Simulation summary

intermetallic RhCu2In (I-4m2, no. 119) was studied in HSE06, where its density of states N(E) averaged over approximately E_F ± 0.4 eV equals 0.270 states/eV per atom. Within HISS, the (0001) face of tin telluride (SnTe2) (P-3m1, no. 164) (5.7 Å film) is found to have an ionization potential of 6.13 eV.